According to r²SCAN+rVV10, the band of the bend of OH bonded to three Hf (mixed with the twist of NH2 bonded to two Hf; the lower in wavenumber of 2 such; one mode per cell) at the reacting site after the step N-H* + HfCl4 → N-HfCl3* + HCl on aminated m-HfO₂(001) carrying 3.8 μ2-NH₂ and 3.8 μ2-OH per nm² (1.1 nm² cell) (remark: such values missed their lab check in r2SCAN+rVV10; the product may have lower forms) has a harmonic wavenumber of 706 cm-1.

According to DFT-PBEsol, the band of the rock of NH2 bonded to Si (mixed with the twist of NH2 bonded to Hf and Si; the higher in wavenumber of 2 such; one mode per cell) at the reacting site after the step N-H* + N-Hf(NH2)3* → (N)2Hf(NH2)2* + NH3 (earlier: HfCl4 binds at N-H and loses Cl as HCl, then NH3 replaces the grafted group's Cl with NH2, releasing HCl (three times)) on (0001)-oriented β-Si₃N₄ with 6.0 NH₂ and 6.0 NH surface species per nm² (1.5 nm² cell) (remark: such values missed their lab check in r2SCAN+rVV10; the product may have lower forms) has a harmonic wavenumber of 941 cm-1.

According to rev-vdW-DF2, the band of the O-H stretch of hydrogen-bonded OH bonded to Si (the higher in wavenumber of 2 such; one mode per cell) at the reacting site before the step O-H* + SiMe3(OMe) → O-SiMe2(OMe)* + CH4 on amorphous SiO₂ with 4.1 OH/nm² (1.5 nm² cell) (remark: such values missed their lab check in r2SCAN+rVV10; one small patch, and a learned potential made the glass) has a harmonic wavenumber of 3444 cm-1.

At the DFT-PBEsol level, the band of the Hf-Cl stretch of Cl bonded to Hf (the lower in wavenumber of 2 such; one mode per cell) at the reacting site before the step O-H* + O-HfCl3* → (O)2HfCl2* + HCl (earlier: HfCl4 binds at O-H and loses Cl as HCl) on amorphous InGaZnO₄ with 6.9 OH/nm² (1.2 nm² cell) (remark: such values missed their lab check in r2SCAN+rVV10; one small patch, and a learned potential made the glass; less sure, as it couples to atoms that were held) shows a harmonic wavenumber of 304 cm-1.